Simulation summary

Si(100)-(2×1), with one H on each dimer atom, etch step (*Si)2Si(OH)2 + H2O2(g) → (*Si)Si(OH)3 + *Si(OH) (H2O2 breaking the Si-Si back bond; once the site has reacted with 1 H2O), 1.18 nm² cell
functional: r²SCAN+rVV10
length of the new Si-O bond in the product (shorter of two): 1.65 Å
length of the new Si-O bond in the product (longer of two): 1.69 Å